Computed values

Ac2H2ClFI2 (space group R3m), 1 + 1 superlattice; rVV10; mean atomic volume: 26 Å3/atom
Cu<sub>3</sub>Ag<sub>3</sub>In<sub>2</sub> (space group R-3m), superlattice, 1/1 stacking; GGA-PBEsol; mean atomic volume: 16 Å3/atom
Mo3W3Si2 (space group R32), 1 + 1 superlattice; r2SCAN+D3(BJ)-ATM+SOC; mean atomic volume: 15 Å3/atom
Pb₃SnSeSTe₂ (space group Cm, #8), m/n superlattice, m = 1, n = 1; GGA-PBEsol (remark: doubtful: the gap is so narrow that the bands may be inverted); m<sub>e</sub>*: 0.13 m_e
Ta<sub>5</sub>Ru (space group Cmmm); MS-PBEl (remark: doubtful: it includes the strain energy of another functional's geometry); formation enthalpy: -0.2 eV per atom
Cr3Co (space group Pm-3n); MS0; average DOS within approximately ±0.4 eV of the Fermi level: 0.913 states/eV per atom; spin polarization around the Fermi energy: 16.29 %; maximum atom-resolved spin moment: 1.276 μB
FeRuN<sub>4</sub> (space group P2/m), superlattice, 1/1 stacking; WC; average DOS within approximately ±0.4 eV of the Fermi level: 0.686 states/eV per atom
Pb<sub>2</sub>CdSe<sub>3</sub> (space group Immm); DFT-LDA (remark: doubtful: it includes the strain energy of another functional's geometry); formation enthalpy: -0.5 eV per atom
TaNi<sub>4</sub>Zn (space group F-43m); HISS; computed band gap E<sub>g</sub>: 0.0 eV
ordered YAgSi<sub>0.5</sub>Ge<sub>0.5</sub> (space group P-3m1), superlattice, 2/2 stacking; r2SCAN-L (remark: doubtful: it includes the strain energy of another functional's geometry); formation enthalpy: -0.5 eV per atom
SiP, sheet, bilayer, 180° twist, P on top of Si; r2SCAN+D3(BJ); EA: 4.6 eV
LaCeCu<sub>2</sub>Si<sub>2</sub> (space group P-3m1), superlattice, 1/1 stacking; optB88-vdW; computed band gap E<sub>g</sub>: 0.0 eV